Calculated properties

When monoclinic CuCoBa4O6 [#12] is calculated with LDA (remark: doubtful: it includes the strain energy of another functional's geometry), the enthalpy of mixing ΔH_mix from the Immm end members Ba2CuO3 and Ba2CoO3 is -18.08 meV per atom.